First-principles data

Formula, Symmetry, Case, Method, Remark, Result, observed
NiAs-type MgTe, P63/mmc, +1% uniaxial strain along [1-100], DFT-r2SCAN, -, reciprocal of the direction-averaged inverse hole effective mass 0.342 m0; strain energy 0.533 meV per atom; uniaxial stress σ (positive in tension) 0.657 GPa, -
Rb2MoOCl5, I4mm, -1% biaxial strain in the (110) plane, DFT-PBEsol, doubtful, reciprocal of the direction-averaged inverse hole effective mass 2.154 m0, -
CH3BrClF, Pnma, -, r2SCAN+D3(BJ), -, reciprocal of the direction-averaged inverse hole effective mass 1.749 m0, -
KYHfTiO6, F-43m, at 4 GPa, vdW-DF, -, reciprocal of the direction-averaged inverse hole effective mass 1.216 m0, -
thiourea phase I (CH₄N₂S), -, -, r2SCAN+D3(BJ), doubtful, reciprocal of the direction-averaged inverse hole effective mass 1.570 m0, -
Hf₃Ba₄O₁₀, #139, uniaxial strain ∥ [001]: -3%, DFT-PBEsol, doubtful, reciprocal of the direction-averaged inverse hole effective mass 2.055 m0, -
ramsdellite titania, -, +3% axial strain along [010] at fixed cross-section, DFT-PBEsol, -, reciprocal of the direction-averaged inverse hole effective mass 1.579 m0; strain energy 10.52 meV per atom; uniaxial stress σ (positive in tension) 9.585 GPa, "unstrained TiO2 (anatase, I41/amd): hole mass 0.8 m_e (298 K)"
Al5P2AsSb2, I-4m2, -, DFT-PBEsol, doubtful, reciprocal of the direction-averaged inverse hole effective mass 0.263 m0, -
Ca2MnS3, P-3m1, -, DFT-HSE06, not the ground state, reciprocal of the direction-averaged inverse hole effective mass 0.512 m0; maximum atom-resolved spin moment 4.516 μB, -
alpha-boron, -, "+2.4% (112̄0) biaxial strain, out-of-plane dimension fixed", DFT-PBEsol, -, reciprocal of the direction-averaged inverse hole effective mass 0.294 m0; strain energy 12.27 meV per atom; average in-plane stress (tensile positive) 12.86 GPa, "unstrained B (β-rhombohedral, R-3m): hole mass 1.8 m_e"
C₁₄H₂₄Pb₂, #12, -, DFT-r2SCAN, doubtful, reciprocal of the direction-averaged inverse hole effective mass 3.604 m0, -
Rb2SiAsP, Ima2, on the lattice of K2SiAsP, DFT-r2SCAN, -, reciprocal of the direction-averaged inverse hole effective mass 0.736 m0, -
Ga2Al2NP3, Cm, +2% biaxial strain in the (100) plane, DFT (LDA), -, reciprocal of the direction-averaged inverse hole effective mass 0.237 m0, -
K₂Sb₂TeSe₃, #1, -, DFT-PBEsol, -, reciprocal of the direction-averaged inverse hole effective mass 1.132 m0, -
YAlGeO5, Pbam, +3.38% shear strain between [100] and [001], DFT-r2SCAN, doubtful, reciprocal of the direction-averaged inverse hole effective mass 1.720 m0, -
GaInSSe, #160, "biaxial ε∥ = -1.6%, (0001) plane", rVV10, -, reciprocal of the direction-averaged inverse hole effective mass 0.164 m0; strain energy 3.900 meV per atom; average in-plane stress (tensile positive) -1.529 GPa, -
In2O2ClBr, Pmm2, -, HSE06+D3, doubtful, reciprocal of the direction-averaged inverse hole effective mass 0.833 m0, -
Sn₃As₄, #215, 3 GPa, DFT-PBEsol, -, reciprocal of the direction-averaged inverse hole effective mass 0.313 m0, -
xenon, #225, 8 GPa, rev-vdW-DF2, -, reciprocal of the direction-averaged inverse hole effective mass 0.649 m0, -
lithium hexafluoroplumbate, #146, -, PBEsol+D3, doubtful, reciprocal of the direction-averaged inverse hole effective mass 5.080 m0, -
C₂₀H₈O₂, #14, -, rVV10, doubtful, reciprocal of the direction-averaged inverse hole effective mass 2.687 m0, -
MgLaAlO4, Aem2, -, SCAN, doubtful, reciprocal of the direction-averaged inverse hole effective mass 1.539 m0, -
sulphur dioxide, #41, -, DFT (LDA), -, reciprocal of the direction-averaged inverse hole effective mass 1.450 m0, -
Cd₃SbBr₃, #6, -, MS-PBEl, -, reciprocal of the direction-averaged inverse hole effective mass 0.228 m0, -
C₁₈H₁₆N₂O₄, #2, 4.5 GPa, r2SCAN+D3(BJ)-ATM, doubtful, reciprocal of the direction-averaged inverse hole effective mass 3.177 m0, -
Al₄AgCu₃O₈, #166, -, r2SCAN+D4, -, reciprocal of the direction-averaged inverse hole effective mass 1.050 m0, -
C2P2O6Te2, C2/c, at 6 GPa, r2SCAN+D3(BJ), -, reciprocal of the direction-averaged inverse hole effective mass 0.371 m0, -
C₁₀H₂₄Cu₂N₄O₈, #2, -, DFT (LDA), not the ground state; doubtful, reciprocal of the direction-averaged inverse hole effective mass 3.634 m0, -
C₁₈H₁₀S₄, #2, 4 GPa, r2SCAN+rVV10, -, reciprocal of the direction-averaged inverse hole effective mass 0.801 m0, -
H3GaNF3, Aem2, -, WC, doubtful, reciprocal of the direction-averaged inverse hole effective mass 4.164 m0, -
scheelite-type YVO4, I41/a, -2.4% biaxial strain in the (100) plane, DFT-r2SCAN, doubtful, reciprocal of the direction-averaged inverse hole effective mass 2.010 m0, -
PbRb₂Br₂I₂, #139, -, WC, -, reciprocal of the direction-averaged inverse hole effective mass 0.284 m0; C11 46.56 GPa; C12 5.16 GPa; C13 7.16 GPa; C33 31.01 GPa, -